C5H7I3N2 in P-1 by r2SCAN+rVV10 -> I 5p electron count per atom (filled states) 5.2, occupied I 5p band center relative to the valence band maximum -1.41 eV
LiFeSiO4 in Pc by r2SCAN+U -> Fe 3d electron count per atom (filled states) 5.7, occupied Fe 3d band center relative to the valence band maximum -5.06 eV, Si 3p electron count per atom (filled states) 0.9, occupied Si 3p band center relative to the valence band maximum -3.87 eV, O 2p electron count per atom (filled states) 5.2, occupied O 2p band center relative to the valence band maximum -2.34 eV
RbBa2Cr2F11 in I4/mmm by r2SCAN+U -> F 2p electron count per atom (filled states) 5.7, occupied F 2p band center relative to the valence band maximum -3.45 eV
La2Co2Ni in C2/m by r²SCAN -> Co 3d electron count per atom (filled states) 7.8, centre of gravity of the occupied Co 3d states with respect to the Fermi energy -2.16 eV
C22H34I6N2Pd2 in P-1 by r2SCAN+rVV10 -> C 2p electron count per atom (filled states) 2.8, occupied C 2p band center relative to the valence band maximum -5.35 eV, I 5p electron count per atom (filled states) 5.3, occupied I 5p band center relative to the valence band maximum -1.61 eV
BaPtIn2Sn in I4mm by r²SCAN -> In 5p electron count per atom (filled states) 2.1, centre of gravity of the occupied In 5p states with respect to the Fermi energy -3.07 eV, Sn 5s electron count per atom (filled states) 1.5, centre of gravity of the occupied Sn 5s states with respect to the Fermi energy -7.18 eV, Sn 5p electron count per atom (filled states) 3.0, centre of gravity of the occupied Sn 5p states with respect to the Fermi energy -2.45 eV
Rh3PtSn in P-1 by r²SCAN -> Rh 4d electron count per atom (filled states) 8.3, centre of gravity of the occupied Rh 4d states with respect to the Fermi energy -2.59 eV, Pt 5d electron count per atom (filled states) 8.9, centre of gravity of the occupied Pt 5d states with respect to the Fermi energy -3.58 eV, Sn 5s electron count per atom (filled states) 1.3, centre of gravity of the occupied Sn 5s states with respect to the Fermi energy -8.54 eV
Sr3Pd2Ag7 in R-3m by r²SCAN -> Pd 4d electron count per atom (filled states) 9.6, centre of gravity of the occupied Pd 4d states with respect to the Fermi energy -2.18 eV, Ag 4d electron count per atom (filled states) 9.9, centre of gravity of the occupied Ag 4d states with respect to the Fermi energy -5.00 eV
Cu2SnTe2 in C2/c by r2SCAN+rVV10 -> Cu 3d electron count per atom (filled states) 9.8, occupied Cu 3d band center relative to the valence band maximum -3.14 eV, Sn 5s electron count per atom (filled states) 1.9, occupied Sn 5s band center relative to the valence band maximum -6.64 eV, Sn 5p electron count per atom (filled states) 2.1, Te 5s electron count per atom (filled states) 1.8
ReOF4 in C2/c by r2SCAN+rVV10 -> Re 5d electron count per atom (filled states) 3.9, occupied Re 5d band center relative to the valence band maximum -6.23 eV, O 2p electron count per atom (filled states) 4.3, occupied O 2p band center relative to the valence band maximum -5.06 eV, F 2p electron count per atom (filled states) 5.5, occupied F 2p band center relative to the valence band maximum -5.09 eV
Mg6Cu16Si7-type Hf6Ni16Ge7 by r²SCAN -> Hf 5d electron count per atom (filled states) 3.1, centre of gravity of the occupied Hf 5d states with respect to the Fermi energy -2.71 eV, Ni 3d electron count per atom (filled states) 8.9, centre of gravity of the occupied Ni 3d states with respect to the Fermi energy -2.25 eV, Ge 4s electron count per atom (filled states) 1.3, centre of gravity of the occupied Ge 4s states with respect to the Fermi energy -10.19 eV
MgZn4Al in F-43m by r²SCAN -> Zn 3d electron count per atom (filled states) 10, centre of gravity of the occupied Zn 3d states with respect to the Fermi energy -8.21 eV, Al 3p electron count per atom (filled states) 3.3, centre of gravity of the occupied Al 3p states with respect to the Fermi energy -3.98 eV